DFT results

Al5W (P6322), 0.2 at.% excess Al | RPBE + transition-state theory with r2SCAN vibrations (remark: the same calculation in r2SCAN missed its lab check on diffusion in compounds; a lower path may exist) | local Arrhenius slope −k_B ∂ln D/∂(1/T) at 300 °C for net-transport, non-tracer D of W along c 4.72 eV | log10 D_W (cm²/s) at 100 °C, ∥ c, net transport, not tracer -65.8 | log10 D_W (cm²/s) at 300 °C, ∥ c, net transport, not tracer -43.6 | log10 D_W (cm²/s) at 400 °C, ∥ c, net transport, not tracer -37.4